Relaxed structures from a DFT study of Ag at the coincidence interface of Mo(110) with N-terminated TiN(111)

They can include metastable forms and reference structures, such as a clean host or a free molecule. Learned potentials proposed many of the starting structures, and made any amorphous part.

A periodic cell (AgMo82N52Ti39), relaxed in r2SCAN with the first 40 atoms held:
174
Lattice="7.2762 2.5725 0 -1.819 12.8626 0 -0.2757 -3.5504 21.373" pbc="T T T"
Ti 0.015 -1.74 17.378
Ti 2.944 -1.738 17.407
Ti 1.447 0.794 17.412
Ti 4.363 0.821 17.388
Ti 2.827 3.326 17.446
Ti 5.783 3.336 17.439
Ti 4.052 11.103 17.44
Ti -0.108 3.313 17.484
Ti 4.223 5.902 17.507
Ti -0.28 8.522 17.497
Ti 1.272 5.947 17.57
Ti 2.655 8.497 17.606
Ti 5.615 8.504 17.551
N -0.018 -0.075 18.58
N 2.939 -0.001 18.638
N 1.364 2.379 18.619
N 4.292 2.438 18.578
N 1.493 -2.5 18.743
N 5.896 0.07 18.739
N 2.763 4.922 18.721
N 5.657 4.893 18.734
N -0.099 4.889 18.769
N 4.308 7.502 18.804
N 2.532 10.395 18.79
N 5.403 10.395 18.83
N 1.118 7.726 18.938
Mo 1.327 3.854 20.045
Mo 0.167 -1.526 20.117
Mo 2.932 -1.48 20.129
Mo 4.039 3.883 20.07
Mo 5.771 6.43 20.092
Mo 2.882 6.502 20.074
Mo -0.609 1.146 20.228
Mo 2.06 1.147 20.243
Mo 4.737 1.131 20.185
Mo -0.511 8.806 20.2
Mo 3.935 11.397 20.162
Mo 0.17 6.25 20.304
Mo 4.79 8.903 20.287
Mo 2.164 9.014 20.381
Mo 1.474 3.439 1.004
Mo 4.186 3.442 1.035
Mo 6.911 3.437 1.05
Mo 6.006 6.029 0.971
Mo 0.539 6.051 1.006
Mo 3.261 6.051 0.966
Mo 2.375 8.614 1.018
Mo 5.088 8.631 1.013
Mo 2.349 0.881 1.082
Mo -0.369 8.586 1.097
Mo -1.281 11.181 1.116
Mo 1.453 11.159 1.121
Mo 4.186 11.155 1.108
Mo 3.276 13.77 1.149
Mo 0.519 2.175 3.271
Mo 3.238 2.179 3.29
Mo 5.979 2.172 3.297
Mo -0.352 4.738 3.252
Mo 2.371 4.738 3.263
Mo 5.073 4.742 3.269
Mo 1.486 7.303 3.272
Mo 4.207 7.309 3.258
Mo 0.543 9.876 3.324
Mo 3.29 9.872 3.303
Mo 6.023 9.869 3.291
Mo 2.352 12.447 3.311
Mo 5.095 12.446 3.326
Mo -0.382 12.455 3.312
Mo 2.354 0.874 5.5
Mo 4.206 3.441 5.521
Mo 1.451 3.464 5.484
Mo 6.915 3.465 5.496
Mo 0.561 6.02 5.494
Mo 3.286 6.021 5.501
Mo 6.012 6.026 5.501
Mo -0.348 8.575 5.505
Mo 2.375 8.582 5.501
Mo 5.107 8.589 5.498
Mo 1.451 11.142 5.514
Mo 4.185 11.145 5.513
Mo -1.312 11.16 5.537
Mo 3.226 13.698 5.464
Mo 1.462 -0.46 7.715
Mo 0.539 2.142 7.725
Mo 3.152 2.136 7.704
Mo -0.293 4.771 7.723
Mo 2.426 4.778 7.717
Mo -1.222 7.288 7.75
Mo 1.516 7.321 7.737
Mo 4.246 7.35 7.722
Mo 2.337 12.436 7.743
Mo 5.112 12.351 7.742
Ag 5.944 2.057 7.776
Mo 5.126 4.802 7.776
Mo 0.544 9.852 7.762
Mo 3.289 9.857 7.763
Mo 2.67 8.447 10.037
Mo -0.206 8.455 10.031
Mo 4.182 11.049 10.018
Mo -1.583 11.078 10.01
Mo 1.309 11.054 10.023
Mo 1.532 0.739 10.057
Mo 4.482 0.769 10.077
Mo -0.138 3.318 10.086
Mo 2.857 3.319 10.054
Mo 5.807 3.444 10.104
Mo 1.213 5.883 10.053
Mo 4.134 5.899 10.067
Mo 5.569 8.452 10.051
N 3.006 -0.06 11.301
N 0.045 -0.044 11.296
N 1.383 2.538 11.312
N 4.345 2.546 11.31
N 2.71 5.086 11.345
N 5.66 5.125 11.348
N 1.23 7.609 11.349
N -0.209 10.199 11.302
N 2.709 10.181 11.322
N 5.604 10.184 11.332
N 4.154 12.789 11.281
N -0.22 5.069 11.356
N 4.136 7.629 11.355
Ti 1.515 -0.915 12.518
Ti -0.066 1.677 12.536
Ti 2.883 1.688 12.543
Ti 5.848 1.655 12.51
Ti 2.635 11.926 12.52
Ti 1.312 4.24 12.591
Ti 4.261 4.233 12.573
Ti -0.208 6.779 12.615
Ti 2.723 6.784 12.618
Ti 5.651 6.782 12.618
Ti -1.719 9.346 12.556
Ti 1.215 9.345 12.586
Ti 4.144 9.344 12.606
N 0.06 -1.79 13.725
N 1.449 0.788 13.721
N 4.396 0.788 13.714
N 5.776 3.36 13.732
N 1.175 11.066 13.75
N -0.123 3.364 13.787
N 2.821 3.366 13.763
N 1.267 5.936 13.817
N 4.204 5.934 13.807
N -0.241 8.489 13.794
N 2.683 8.491 13.812
N 5.612 8.497 13.815
N 4.103 11.06 13.773
Ti 0.002 -0.075 14.974
Ti 2.951 -0.087 14.981
Ti 5.874 -0.089 14.993
Ti 1.374 2.483 14.988
Ti 4.331 2.497 14.984
Ti 2.758 5.055 15.036
Ti 5.705 5.057 15.006
Ti -0.289 10.2 15.019
Ti 2.65 10.197 15.049
Ti -0.176 5.057 15.073
Ti 1.236 7.631 15.098
Ti 4.162 7.638 15.095
Ti 5.589 10.205 15.071
N 1.482 -0.924 16.182
N 4.418 -0.924 16.214
N -0.069 1.632 16.209
N 2.877 1.639 16.181
N 5.82 1.646 16.174
N 4.267 4.204 16.24
N -1.743 9.359 16.248
N 1.316 4.205 16.283
N -0.211 6.773 16.34
N 2.72 6.774 16.342
N 5.658 6.772 16.307
N 4.123 9.346 16.336
N 1.201 9.351 16.299

A periodic cell (AgMo82N52Ti39), relaxed in r2SCAN with the first 40 atoms held:
174
Lattice="7.2762 2.5725 0 -1.819 12.8626 0 -0.2757 -3.5504 21.373" pbc="T T T"
Ti 0.015 -1.74 17.378
Ti 2.944 -1.738 17.407
Ti 1.447 0.794 17.412
Ti 4.363 0.821 17.388
Ti 2.827 3.326 17.446
Ti 5.783 3.336 17.439
Ti 4.052 11.103 17.44
Ti -0.108 3.313 17.484
Ti 4.223 5.902 17.507
Ti -0.28 8.522 17.497
Ti 1.272 5.947 17.57
Ti 2.655 8.497 17.606
Ti 5.615 8.504 17.551
N -0.018 -0.075 18.58
N 2.939 -0.001 18.638
N 1.364 2.379 18.619
N 4.292 2.438 18.578
N 1.493 -2.5 18.743
N 5.896 0.07 18.739
N 2.763 4.922 18.721
N 5.657 4.893 18.734
N -0.099 4.889 18.769
N 4.308 7.502 18.804
N 2.532 10.395 18.79
N 5.403 10.395 18.83
N 1.118 7.726 18.938
Mo 1.327 3.854 20.045
Mo 0.167 -1.526 20.117
Mo 2.932 -1.48 20.129
Mo 4.039 3.883 20.07
Mo 5.771 6.43 20.092
Mo 2.882 6.502 20.074
Mo -0.609 1.146 20.228
Mo 2.06 1.147 20.243
Mo 4.737 1.131 20.185
Mo -0.511 8.806 20.2
Mo 3.935 11.397 20.162
Mo 0.17 6.25 20.304
Mo 4.79 8.903 20.287
Mo 2.164 9.014 20.381
Mo 1.461 3.44 1.006
Mo 4.176 3.442 1.036
Mo 5.994 6.036 0.964
Mo 0.53 6.056 1.002
Mo 3.247 6.052 0.972
Mo 2.367 8.615 1.017
Mo 5.076 8.635 1.016
Mo 2.337 0.888 1.081
Mo 6.901 3.438 1.051
Mo -0.385 8.591 1.102
Mo -1.294 11.181 1.113
Mo 1.443 11.165 1.129
Mo 4.174 11.155 1.106
Mo 3.264 13.77 1.145
Mo 0.49 2.18 3.271
Mo 3.218 2.174 3.285
Mo 5.957 2.175 3.306
Mo -0.367 4.736 3.262
Mo 2.338 4.744 3.255
Mo 5.052 4.745 3.261
Mo 1.461 7.306 3.279
Mo 4.181 7.31 3.256
Mo 0.531 9.872 3.318
Mo 3.267 9.874 3.304
Mo 6.002 9.871 3.287
Mo -0.406 12.451 3.299
Mo 2.334 12.452 3.319
Mo 5.06 12.455 3.341
Mo 2.285 0.844 5.456
Mo 1.449 3.441 5.521
Mo 4.154 3.474 5.487
Mo 6.873 3.453 5.492
Mo 0.526 6.018 5.496
Mo 3.254 6.025 5.505
Mo 5.971 6.033 5.486
Mo -0.39 8.584 5.516
Mo 2.347 8.585 5.506
Mo 5.076 8.593 5.495
Mo -1.314 11.147 5.513
Mo 1.417 11.145 5.514
Mo 4.161 11.146 5.509
Mo 3.198 13.74 5.538
Mo 1.378 -0.425 7.73
Mo 5.976 2.128 7.704
Mo 0.394 2.157 7.715
Mo 5.064 4.729 7.733
Mo -0.344 4.78 7.707
Mo 1.473 7.34 7.736
Mo 4.211 7.332 7.733
Mo 2.325 12.346 7.729
Ag 3.179 2.064 7.773
Mo 2.36 4.803 7.767
Mo -1.263 7.306 7.751
Mo 0.497 9.848 7.767
Mo 3.267 9.848 7.76
Mo 5.025 12.421 7.76
Mo 4.622 0.796 10.013
Mo 5.577 8.445 10.046
Mo -0.213 8.454 10.036
Mo 4.192 11.032 10.029
Mo -1.582 11.058 10.023
Mo 1.299 11.059 10.015
Mo 1.569 0.767 10.079
Mo -0.099 3.318 10.052
Mo 5.868 3.297 10.065
Mo 2.848 3.439 10.097
Mo 1.21 5.891 10.061
Mo 4.205 5.881 10.092
Mo 2.678 8.45 10.051
N 3.063 -0.055 11.272
N 0.082 -0.046 11.296
N 1.393 2.548 11.315
N 4.372 2.538 11.298
N 5.72 5.1 11.328
N -0.184 10.193 11.315
N 2.708 10.188 11.323
N 5.611 10.174 11.342
N 4.166 12.78 11.295
N -0.213 5.071 11.351
N 2.727 5.113 11.36
N 1.234 7.615 11.354
N 4.145 7.626 11.361
Ti 1.535 -0.921 12.513
Ti 2.913 1.672 12.516
Ti 5.86 1.667 12.513
Ti 2.644 11.928 12.53
Ti -0.051 1.69 12.561
Ti 1.331 4.224 12.585
Ti 4.276 4.244 12.557
Ti -0.193 6.774 12.619
Ti 2.733 6.781 12.63
Ti 5.662 6.797 12.607
Ti -1.701 9.343 12.565
Ti 1.232 9.342 12.596
Ti 4.153 9.348 12.605
N 0.072 -1.791 13.73
N 1.469 0.788 13.714
N 4.408 0.789 13.713
N 5.789 3.363 13.731
N -0.112 3.371 13.787
N 2.839 3.363 13.754
N 1.277 5.931 13.817
N 4.219 5.932 13.806
N -0.23 8.488 13.798
N 2.695 8.488 13.815
N 5.621 8.5 13.821
N 1.185 11.066 13.753
N 4.116 11.061 13.775
Ti 0.018 -0.076 14.975
Ti 2.954 -0.083 14.977
Ti 5.882 -0.09 14.998
Ti 1.388 2.482 14.983
Ti 4.343 2.497 14.978
Ti 2.769 5.054 15.033
Ti 5.717 5.056 15.007
Ti -0.28 10.202 15.022
Ti 2.658 10.199 15.046
Ti -0.167 5.053 15.074
Ti 1.242 7.633 15.103
Ti 4.17 7.635 15.094
Ti 5.594 10.206 15.072
N 1.488 -0.923 16.183
N 4.421 -0.922 16.215
N -0.062 1.633 16.208
N 2.886 1.641 16.18
N 5.826 1.647 16.173
N 4.271 4.203 16.238
N -1.738 9.36 16.249
N 1.322 4.206 16.283
N -0.208 6.772 16.34
N 2.724 6.774 16.343
N 5.663 6.77 16.307
N 4.126 9.345 16.337
N 1.207 9.351 16.303

A periodic cell (AgMo82N52Ti39), relaxed in r2SCAN with the first 40 atoms held:
174
Lattice="7.2762 2.5725 0 -1.819 12.8626 0 -0.2757 -3.5504 21.373" pbc="T T T"
Ti 0.015 -1.74 17.378
Ti 2.944 -1.738 17.407
Ti 1.447 0.794 17.412
Ti 4.363 0.821 17.388
Ti 2.827 3.326 17.446
Ti 5.783 3.336 17.439
Ti 4.052 11.103 17.44
Ti -0.108 3.313 17.484
Ti 4.223 5.902 17.507
Ti -0.28 8.522 17.497
Ti 1.272 5.947 17.57
Ti 2.655 8.497 17.606
Ti 5.615 8.504 17.551
N -0.018 -0.075 18.58
N 2.939 -0.001 18.638
N 1.364 2.379 18.619
N 4.292 2.438 18.578
N 1.493 -2.5 18.743
N 5.896 0.07 18.739
N 2.763 4.922 18.721
N 5.657 4.893 18.734
N -0.099 4.889 18.769
N 4.308 7.502 18.804
N 2.532 10.395 18.79
N 5.403 10.395 18.83
N 1.118 7.726 18.938
Mo 1.327 3.854 20.045
Mo 0.167 -1.526 20.117
Mo 2.932 -1.48 20.129
Mo 4.039 3.883 20.07
Mo 5.771 6.43 20.092
Mo 2.882 6.502 20.074
Mo -0.609 1.146 20.228
Mo 2.06 1.147 20.243
Mo 4.737 1.131 20.185
Mo -0.511 8.806 20.2
Mo 3.935 11.397 20.162
Mo 0.17 6.25 20.304
Mo 4.79 8.903 20.287
Mo 2.164 9.014 20.381
Mo 1.48 3.437 1.01
Mo 4.192 3.446 1.033
Mo 6.916 3.442 1.046
Mo 6.011 6.034 0.965
Mo 0.543 6.054 1.002
Mo 3.264 6.052 0.97
Mo 2.383 8.616 1.013
Mo 5.091 8.636 1.014
Mo 2.353 0.886 1.082
Mo -0.365 8.59 1.1
Mo -1.274 11.186 1.12
Mo 1.459 11.163 1.123
Mo 4.189 11.157 1.104
Mo 3.281 13.77 1.148
Mo 0.525 2.178 3.278
Mo 3.256 2.18 3.287
Mo 5.987 2.184 3.3
Mo -0.339 4.744 3.252
Mo 2.375 4.748 3.251
Mo 5.095 4.742 3.276
Mo 1.494 7.31 3.275
Mo 4.219 7.315 3.251
Mo 0.567 9.874 3.311
Mo 3.29 9.882 3.31
Mo 6.034 9.877 3.291
Mo 5.099 12.445 3.319
Mo -0.376 12.459 3.302
Mo 2.365 12.459 3.324
Mo 2.382 0.898 5.491
Mo 6.945 3.443 5.537
Mo 1.472 3.464 5.49
Mo 4.194 3.474 5.482
Mo 0.574 6.029 5.493
Mo 3.303 6.03 5.497
Mo 6.025 6.032 5.498
Mo -0.341 8.585 5.514
Mo 2.399 8.585 5.493
Mo 5.12 8.595 5.492
Mo -1.302 11.133 5.466
Mo 1.438 11.162 5.535
Mo 4.201 11.151 5.515
Mo 3.279 13.736 5.508
Mo 3.245 2.118 7.701
Mo 5.883 2.137 7.712
Mo -0.279 4.798 7.708
Mo 2.456 4.785 7.722
Mo 5.158 4.778 7.738
Mo 1.539 7.314 7.735
Mo 4.269 7.345 7.722
Mo 2.387 12.398 7.731
Ag 1.413 -0.496 7.771
Mo 0.571 2.236 7.773
Mo -1.216 7.309 7.757
Mo 0.605 9.796 7.752
Mo 3.321 9.867 7.76
Mo 5.097 12.45 7.758
Mo 4.5 0.758 10.043
Mo 5.559 8.447 10.038
Mo -0.215 8.472 10.027
Mo 2.674 8.452 10.035
Mo 4.192 11.041 10.025
Mo 1.298 11.064 10.014
Mo 1.521 0.871 10.122
Mo -0.194 3.334 10.068
Mo 2.823 3.322 10.069
Mo 5.837 3.321 10.068
Mo 1.205 5.889 10.055
Mo 4.147 5.893 10.061
Mo -1.702 11.06 10.077
N 3.01 -0.058 11.291
N 0.042 -0.032 11.312
N 4.34 2.545 11.298
N 1.337 2.569 11.332
N 2.71 5.085 11.346
N 5.65 5.104 11.337
N 1.225 7.617 11.342
N -0.215 10.204 11.301
N 2.69 10.192 11.31
N 5.605 10.178 11.332
N 4.116 12.779 11.317
N -0.229 5.077 11.353
N 4.134 7.624 11.352
Ti 1.511 -0.923 12.515
Ti 2.877 1.677 12.514
Ti 5.832 1.672 12.524
Ti -1.716 9.348 12.547
Ti 2.626 11.936 12.535
Ti -0.077 1.674 12.558
Ti 1.308 4.223 12.595
Ti 4.249 4.253 12.579
Ti -0.211 6.778 12.617
Ti 2.713 6.791 12.615
Ti 5.644 6.793 12.611
Ti 1.208 9.346 12.584
Ti 4.135 9.349 12.599
N 0.054 -1.789 13.728
N 1.444 0.789 13.72
N 4.387 0.791 13.719
N 5.765 3.364 13.739
N 1.169 11.069 13.747
N -0.132 3.367 13.788
N 2.816 3.365 13.764
N 1.263 5.934 13.81
N 4.198 5.94 13.808
N -0.247 8.49 13.794
N 2.679 8.492 13.81
N 5.606 8.503 13.816
N 4.101 11.062 13.772
Ti -0.004 -0.072 14.979
Ti 2.941 -0.083 14.982
Ti 5.876 -0.092 15
Ti 1.371 2.487 14.987
Ti 4.324 2.498 14.986
Ti 2.754 5.062 15.038
Ti 5.699 5.058 15.009
Ti -0.29 10.202 15.016
Ti 2.644 10.198 15.047
Ti -0.181 5.058 15.072
Ti 1.235 7.632 15.1
Ti 4.158 7.636 15.089
Ti 5.584 10.203 15.074
N 1.479 -0.924 16.183
N 4.415 -0.925 16.214
N -0.071 1.634 16.21
N 2.874 1.64 16.182
N 5.816 1.646 16.174
N 4.262 4.204 16.239
N -1.743 9.358 16.249
N 1.314 4.209 16.284
N -0.212 6.775 16.339
N 2.719 6.776 16.343
N 5.656 6.774 16.307
N 4.12 9.345 16.334
N 1.199 9.351 16.301

A periodic cell (AgMo82N52Ti39), relaxed in r2SCAN with the first 40 atoms held:
174
Lattice="7.2762 2.5725 0 -1.819 12.8626 0 -0.2757 -3.5504 21.373" pbc="T T T"
Ti 0.015 -1.74 17.378
Ti 2.944 -1.738 17.407
Ti 1.447 0.794 17.412
Ti 4.363 0.821 17.388
Ti 2.827 3.326 17.446
Ti 5.783 3.336 17.439
Ti 4.052 11.103 17.44
Ti -0.108 3.313 17.484
Ti 4.223 5.902 17.507
Ti -0.28 8.522 17.497
Ti 1.272 5.947 17.57
Ti 2.655 8.497 17.606
Ti 5.615 8.504 17.551
N -0.018 -0.075 18.58
N 2.939 -0.001 18.638
N 1.364 2.379 18.619
N 4.292 2.438 18.578
N 1.493 -2.5 18.743
N 5.896 0.07 18.739
N 2.763 4.922 18.721
N 5.657 4.893 18.734
N -0.099 4.889 18.769
N 4.308 7.502 18.804
N 2.532 10.395 18.79
N 5.403 10.395 18.83
N 1.118 7.726 18.938
Mo 1.327 3.854 20.045
Mo 0.167 -1.526 20.117
Mo 2.932 -1.48 20.129
Mo 4.039 3.883 20.07
Mo 5.771 6.43 20.092
Mo 2.882 6.502 20.074
Mo -0.609 1.146 20.228
Mo 2.06 1.147 20.243
Mo 4.737 1.131 20.185
Mo -0.511 8.806 20.2
Mo 3.935 11.397 20.162
Mo 0.17 6.25 20.304
Mo 4.79 8.903 20.287
Mo 2.164 9.014 20.381
Mo 1.451 3.437 1.006
Mo 4.165 3.442 1.039
Mo 6.889 3.443 1.05
Mo 5.983 6.036 0.967
Mo 0.515 6.057 1.008
Mo 3.237 6.056 0.966
Mo 2.356 8.618 1.019
Mo 5.065 8.637 1.011
Mo 2.326 0.885 1.077
Mo -0.393 8.591 1.101
Mo -1.305 11.186 1.12
Mo 1.431 11.163 1.124
Mo 4.159 11.161 1.111
Mo 3.248 13.77 1.144
Mo 2.318 4.747 3.246
Mo 0.473 2.175 3.267
Mo 3.198 2.176 3.296
Mo 5.936 2.171 3.295
Mo -0.399 4.74 3.253
Mo 5.027 4.75 3.262
Mo 1.436 7.306 3.276
Mo 4.167 7.306 3.265
Mo 0.508 9.873 3.319
Mo 3.246 9.874 3.3
Mo 5.977 9.873 3.293
Mo -0.421 12.455 3.305
Mo 2.299 12.462 3.333
Mo 5.047 12.45 3.333
Mo 2.255 0.885 5.535
Mo 6.809 3.423 5.454
Mo 1.399 3.472 5.485
Mo 4.115 3.46 5.481
Mo 0.496 6.021 5.499
Mo 3.215 6.028 5.49
Mo 5.971 6.009 5.521
Mo -0.418 8.584 5.519
Mo 2.316 8.589 5.503
Mo 5.042 8.589 5.496
Mo -1.348 11.146 5.511
Mo 1.394 11.147 5.511
Mo 4.118 11.155 5.519
Mo 3.199 13.724 5.515
Mo 1.361 -0.52 7.713
Mo 3.231 2.143 7.702
Mo 5.884 2.154 7.718
Mo 2.306 4.735 7.734
Mo -0.409 4.803 7.749
Mo 4.916 4.756 7.732
Mo -1.308 7.322 7.749
Mo 1.438 7.32 7.741
Mo 4.162 7.34 7.713
Ag 0.432 2.082 7.772
Mo 0.475 9.837 7.766
Mo 3.227 9.862 7.761
Mo 2.235 12.416 7.754
Mo 4.98 12.412 7.766
Mo 1.69 0.779 10.029
Mo 4.594 0.763 10.039
Mo -0.211 8.448 10.047
Mo 2.676 8.439 10.042
Mo 1.309 11.04 10.026
Mo 4.182 11.031 10.033
Mo -1.591 11.06 10.01
Mo 2.918 3.282 10.074
Mo 5.906 3.329 10.08
Mo -0.12 3.42 10.087
Mo 1.274 5.868 10.087
Mo 4.226 5.883 10.063
Mo 5.572 8.445 10.056
N 3.067 -0.076 11.297
N 0.127 -0.046 11.271
N 1.412 2.542 11.302
N 4.417 2.533 11.299
N 2.775 5.085 11.344
N 5.72 5.107 11.326
N -0.19 10.194 11.313
N 2.713 10.171 11.334
N 5.611 10.174 11.346
N 4.192 12.776 11.303
N -0.201 5.091 11.366
N 1.237 7.611 11.36
N 4.147 7.627 11.355
Ti 1.543 -0.918 12.515
Ti -0.024 1.673 12.531
Ti 2.917 1.682 12.519
Ti 5.879 1.656 12.517
Ti 2.663 11.921 12.539
Ti 1.341 4.233 12.577
Ti 4.287 4.253 12.578
Ti -0.19 6.771 12.634
Ti 2.737 6.788 12.614
Ti 5.676 6.782 12.599
Ti -1.686 9.337 12.575
Ti 1.236 9.342 12.596
Ti 4.162 9.341 12.611
N 0.082 -1.793 13.733
N 1.477 0.788 13.714
N 4.417 0.787 13.717
N 5.805 3.362 13.726
N -0.099 3.363 13.778
N 2.848 3.363 13.752
N 1.288 5.926 13.816
N 4.227 5.938 13.806
N -0.222 8.483 13.802
N 2.7 8.487 13.82
N 5.627 8.492 13.822
N 1.195 11.064 13.755
N 4.123 11.057 13.78
Ti 0.02 -0.075 14.972
Ti 2.961 -0.086 14.981
Ti 5.887 -0.089 15.001
Ti 1.398 2.481 14.979
Ti 4.356 2.496 14.981
Ti 2.778 5.052 15.034
Ti 5.728 5.051 15.004
Ti -0.276 10.2 15.022
Ti -0.161 5.052 15.071
Ti 1.247 7.628 15.1
Ti 4.177 7.63 15.096
Ti 2.662 10.196 15.053
Ti 5.596 10.205 15.075
N 1.491 -0.923 16.184
N 4.425 -0.924 16.216
N -0.055 1.633 16.207
N 2.89 1.641 16.179
N 5.831 1.647 16.174
N 4.276 4.203 16.237
N 1.325 4.204 16.282
N -0.206 6.771 16.341
N 2.727 6.772 16.342
N 5.667 6.769 16.307
N 1.208 9.349 16.303
N 4.128 9.342 16.338
N -1.734 9.358 16.252

A periodic cell (AgMo82N52Ti39), relaxed in r2SCAN with the first 40 atoms held:
174
Lattice="7.2762 2.5725 0 -1.819 12.8626 0 -0.2757 -3.5504 21.373" pbc="T T T"
Ti 0.015 -1.74 17.378
Ti 2.944 -1.738 17.407
Ti 1.447 0.794 17.412
Ti 4.363 0.821 17.388
Ti 2.827 3.326 17.446
Ti 5.783 3.336 17.439
Ti 4.052 11.103 17.44
Ti -0.108 3.313 17.484
Ti 4.223 5.902 17.507
Ti -0.28 8.522 17.497
Ti 1.272 5.947 17.57
Ti 2.655 8.497 17.606
Ti 5.615 8.504 17.551
N -0.018 -0.075 18.58
N 2.939 -0.001 18.638
N 1.364 2.379 18.619
N 4.292 2.438 18.578
N 1.493 -2.5 18.743
N 5.896 0.07 18.739
N 2.763 4.922 18.721
N 5.657 4.893 18.734
N -0.099 4.889 18.769
N 4.308 7.502 18.804
N 2.532 10.395 18.79
N 5.403 10.395 18.83
N 1.118 7.726 18.938
Mo 1.327 3.854 20.045
Mo 0.167 -1.526 20.117
Mo 2.932 -1.48 20.129
Mo 4.039 3.883 20.07
Mo 5.771 6.43 20.092
Mo 2.882 6.502 20.074
Mo -0.609 1.146 20.228
Mo 2.06 1.147 20.243
Mo 4.737 1.131 20.185
Mo -0.511 8.806 20.2
Mo 3.935 11.397 20.162
Mo 0.17 6.25 20.304
Mo 4.79 8.903 20.287
Mo 2.164 9.014 20.381
Mo 1.479 3.439 1.004
Mo 4.194 3.442 1.038
Mo 6.916 3.443 1.044
Mo 6.012 6.033 0.97
Mo 0.541 6.056 1.003
Mo 3.264 6.053 0.965
Mo 2.383 8.619 1.017
Mo 5.093 8.635 1.009
Mo 2.353 0.888 1.078
Mo -0.364 8.589 1.097
Mo -1.276 11.185 1.12
Mo 1.459 11.168 1.129
Mo 4.191 11.157 1.104
Mo 3.281 13.77 1.15
Mo -0.338 4.747 3.245
Mo 2.376 4.75 3.25
Mo 0.537 2.173 3.284
Mo 3.248 2.179 3.291
Mo 5.995 2.182 3.294
Mo 5.088 4.748 3.264
Mo 1.496 7.314 3.275
Mo 4.218 7.317 3.253
Mo 0.561 9.87 3.305
Mo 3.304 9.878 3.298
Mo 6.026 9.883 3.298
Mo -0.376 12.464 3.31
Mo 2.361 12.458 3.317
Mo 5.108 12.454 3.331
Mo 2.386 0.866 5.542
Mo 1.47 3.468 5.484
Mo 4.195 3.466 5.482
Mo 6.918 3.466 5.5
Mo 0.575 6.028 5.488
Mo 3.302 6.036 5.495
Mo 6.027 6.033 5.492
Mo -0.337 8.585 5.515
Mo 2.396 8.591 5.504
Mo 5.129 8.593 5.487
Mo 1.431 11.131 5.473
Mo -1.271 11.16 5.513
Mo 4.18 11.162 5.535
Mo 3.293 13.752 5.478
Mo 1.324 -0.433 7.741
Mo 5.921 2.089 7.705
Mo 0.572 2.19 7.736
Mo 3.236 2.212 7.734
Mo -0.272 4.789 7.706
Mo 2.452 4.799 7.711
Mo 5.173 4.781 7.734
Mo 1.536 7.334 7.742
Mo 4.28 7.333 7.72
Mo -1.192 7.311 7.755
Mo 3.367 9.81 7.765
Mo 0.583 9.893 7.768
Ag 2.329 12.39 7.761
Mo 5.13 12.396 7.751
Mo 1.202 5.878 10.046
Mo 5.57 8.442 10.04
Mo -0.204 8.451 10.031
Mo 2.667 8.457 10.035
Mo -1.626 11.047 10.026
Mo 4.185 11.04 10.026
Mo 1.554 0.764 10.07
Mo 4.517 0.859 10.117
Mo -0.18 3.321 10.06
Mo 2.793 3.32 10.073
Mo 5.832 3.321 10.06
Mo 4.142 5.894 10.064
Mo 1.213 11.047 10.078
N 3.014 -0.05 11.306
N 0.043 -0.04 11.291
N 1.333 2.547 11.323
N 4.327 2.57 11.314
N 2.705 5.092 11.348
N 5.657 5.096 11.331
N 1.228 7.606 11.344
N 4.133 7.625 11.349
N -0.228 10.18 11.338
N 2.695 10.185 11.319
N 5.597 10.181 11.325
N 4.147 12.785 11.292
N -0.224 5.064 11.352
Ti 1.508 -0.912 12.517
Ti 2.873 1.677 12.534
Ti 5.823 1.658 12.502
Ti 2.631 11.923 12.526
Ti -0.078 1.688 12.563
Ti 1.303 4.237 12.593
Ti 4.251 4.233 12.576
Ti -0.213 6.777 12.614
Ti 2.716 6.786 12.618
Ti 5.641 6.793 12.608
Ti 1.219 9.348 12.579
Ti 4.136 9.343 12.602
Ti -1.722 9.354 12.566
N 0.056 -1.787 13.73
N 1.442 0.787 13.722
N 4.387 0.788 13.717
N 5.767 3.362 13.74
N -0.133 3.369 13.79
N 2.815 3.362 13.762
N 1.262 5.937 13.815
N 4.2 5.934 13.802
N -0.243 8.488 13.795
N 2.679 8.49 13.813
N 5.607 8.5 13.817
N 1.17 11.067 13.75
N 4.101 11.062 13.771
Ti -0.003 -0.076 14.982
Ti 2.942 -0.082 14.982
Ti 5.871 -0.088 14.999
Ti 1.368 2.486 14.988
Ti 4.328 2.501 14.985
Ti 2.755 5.056 15.034
Ti 5.701 5.063 15.011
Ti -0.286 10.196 15.027
Ti 2.65 10.197 15.045
Ti -0.181 5.053 15.067
Ti 1.234 7.628 15.103
Ti 4.16 7.635 15.093
Ti 5.582 10.204 15.072
N 1.479 -0.925 16.182
N 4.414 -0.924 16.214
N -0.072 1.632 16.209
N 2.876 1.641 16.182
N 5.816 1.646 16.175
N 4.263 4.206 16.24
N -1.744 9.357 16.249
N 1.314 4.208 16.284
N -0.213 6.772 16.338
N 2.719 6.775 16.343
N 5.658 6.773 16.308
N 1.202 9.349 16.301
N 4.12 9.344 16.338
